Task: estimate the GGA-PBEsol result for Sr4AsBr5 (C2/m).
Answer: electron effective mass 0.48 m_e

Q: What does SOGGA give for lead tin cadmium selenide (PbSnCdSe3) (P21/m)?
A: The electron effective mass is 0.21 m_e.

Task: estimate the r2SCAN+D3(BJ) result for C10H12O8 (P-1) (pressurized to 4 GPa).
Answer: electron effective mass 3.77 m_e

Task: estimate the DFT-LDA result for Ba4BiTe2I (I4/mmm) (remark: doubtful: the gap is so narrow that the bands may be inverted).
Answer: electron effective mass 0.27 m_e